Calculated properties

Task: estimate the r2SCAN+rVV10 result for the (010) Li2Mg2Hg3Al2S9 surface (P1).
Answer: γ_surf 0.6 J/m²

Q: What does r2SCAN+U give for the (011) surface of Al3VO6 (Pna21) (remark: may be polar)?
A: The γ_surf is 1.5 J/m².

Task: estimate the r2SCAN meta-GGA result for the (210) surface of K2GdBr5 (Pnma).
Answer: γ_surf 0.2 J/m²

Q: What does r2SCAN meta-GGA give for the (010) InAlF4 surface (Pnma)?
A: The γ_surf is 0.1 J/m².

Q: What does r2SCAN+rVV10 give for the (120) Pt2BP7F24 surface (Pm)?
A: The γ_surf is 0.1 J/m².

Task: estimate the r2SCAN meta-GGA result for the (001) surface of KAs (P212121).
Answer: γ_surf 0.2 J/m²

Task: estimate the r2SCAN+rVV10 result for the (110) Mo4N3 surface (Imm2).
Answer: γ_surf 2.9 J/m²

Q: What does r2SCAN meta-GGA give for the (331) surface of ZnBeS2 (F-43m) (remark: may be polar)?
A: The γ_surf is 0.8 J/m².

Task: estimate the r2SCAN meta-GGA result for the (103) surface of HfPt2 (I4/mmm).
Answer: γ_surf 1.9 J/m²

Task: estimate the r2SCAN meta-GGA result for the (100) Ge5Te2S8 surface (P-4).
Answer: γ_surf 0.3 J/m²

Task: estimate the r2SCAN meta-GGA result for the (113) HfZrFe4Si2 surface (P4/mmm) (no spin).
Answer: γ_surf 2.7 J/m²

Q: What does r2SCAN meta-GGA give for the (312) Ir5Sn7 surface (I4mm)?
A: The γ_surf is 1.2 J/m².

Task: estimate the r2SCAN meta-GGA result for the (010) ZrSn3O8 surface (Pmmm).
Answer: γ_surf 1.3 J/m²

Task: estimate the r2SCAN meta-GGA result for the (001) RbLi2Au4 surface (P4/mmm).
Answer: γ_surf 0.3 J/m²

Q: What does r2SCAN meta-GGA give for the (103) surface of Sr4In2N (I41/amd)?
A: The γ_surf is 0.7 J/m².

Task: estimate the r2SCAN meta-GGA result for the (10-10) Li24BeZn7P4 surface (P3m1) (remark: perhaps lowered by a distortion).
Answer: γ_surf 0.7 J/m²

Q: What does r2SCAN meta-GGA give for the (20-1) Sc2Co3Al9 surface (C2/c) (no spin)?
A: The γ_surf is 2.0 J/m².

Task: estimate the r2SCAN meta-GGA result for the (110) Ca2Ga2O5 surface (Ima2).
Answer: γ_surf 1.4 J/m²

Task: estimate the r2SCAN meta-GGA result for the (100) Fe5Pt4Au surface (P4/m).
Answer: γ_surf 2.1 J/m²

Task: estimate the r2SCAN+rVV10 result for the (100) TlAgCdTe2 surface (Pnma).
Answer: γ_surf 0.3 J/m²

Task: estimate the r2SCAN meta-GGA result for the (0001) Ca6RhCu3Zn2As6 surface (P-62m).
Answer: γ_surf 1.1 J/m²

Task: estimate the r2SCAN meta-GGA result for the (110) surface of Mn2Fe7Si3 (Cmcm) (remark: perhaps lowered by a distortion).
Answer: γ_surf 2.4 J/m²

Task: estimate the r2SCAN meta-GGA result for the (101) FeSn4 surface (P4/mmm).
Answer: γ_surf 0.7 J/m²

Task: estimate the r2SCAN meta-GGA result for the (011) YAu3 surface (Pmmn).
Answer: γ_surf 1.0 J/m²